Calculated properties

1. MnGaGe (No. 129): r²SCAN+rVV10 E_form -0.14 eV/atom
2. Sm₂(CN₂)₃ (No. 167): the study of doping limits (r²SCAN, against HSE06's band edges) n-type pinning energy below the CBM 0.47 eV, p-type dopability limit above the valence band edge 2.14 eV
3. Ba2MnB6O12 (R-3): HSE06 computed bandgap 5.06 eV
4. Ho2In (P63/mmc): r²SCAN incompressibility 60 GPa